palladium selenite in P2_1/m; r2SCAN+rVV10; mean on-site force constant Φ_ii of Pd: 342 N/m; mean on-site force constant Φ_ii of Se: 473 N/m; mean on-site force constant Φ_ii of O: 247 N/m
ordered In0.125Ga0.875N in Cm, free carriers (electrons); HSE06 with spin–orbit coupling; thermopower at 300 K for a doping level of 1e+18 cm⁻³: -280 μV K⁻¹; thermopower at 300 K for a doping level of 1e+19 cm⁻³: -111 μV K⁻¹; thermopower at 300 K for a doping level of 1e+20 cm⁻³: -29 μV K⁻¹
BaO6 in C2/c; r2SCAN; percent change in lattice parameter a per 1% change in volume: 0.29; percentage b-axis strain at 1% volumetric strain: 0.64; linear strain along c (%) per 1% increase in volume: 0.07
wurtzite-derived manganese germanium nitride, at 600 K; r2SCAN; phonon thermal conductivity: 18 W/m-K; lattice thermal conductivity κ_pure of isotopically pure material: 19 W/m-K; κ_L at 100 nm grain size: 9.1 W/m-K; lattice heat diffusivity: 5.8 mm²/s; C_V: 3.18 MJ/(m³ K); anharmonic linewidth/frequency (heat-capacity-weighted, %): 1.6